compound	system	theory	remark	result
the reaction Rh(hfac)(CO)2* → Rh(hfac)(CO)* + CO* on Rh(211) precovered with 5.6 CO per nm²	1.78 nm² cell, hfac: hexafluoroacetylacetonate	harmonic transition-state theory on rev-vdW-DF2	this method missed its lab check on clean surfaces' barriers; may be too fast, as any rise to the separated fragments isn't counted	log10 of the rate constant of the forward reaction in s⁻¹ at 200 °C 11.0; log10 of the rate constant of the forward reaction in s⁻¹ at 300 °C 11.4; log10 of the rate constant of the forward reaction in s⁻¹ at 400 °C 11.6; log10(sr) at 300 °C, with sr the reactive sticking coefficient without blocking by the layer 0.0
reaction CH3OH* → CH3* + OH* on Ir(211) precovered with 1.6 hfac per nm²	1.82 nm² cell, hfac: hexafluoroacetylacetonate	harmonic transition-state theory on r²SCAN+rVV10//rev-vdW-DF2	the same calculation in rev-vdW-DF2 missed its lab check on clean surfaces' barriers	log10 of the rate constant of the forward reaction in s⁻¹ at 200 °C -3.9; log10 of the rate constant of the forward reaction in s⁻¹ at 300 °C -0.8; log10 of the rate constant of the forward reaction in s⁻¹ at 400 °C 1.4; log10(k_rev/s⁻¹) at 300 °C, per site at unit coverages -7.9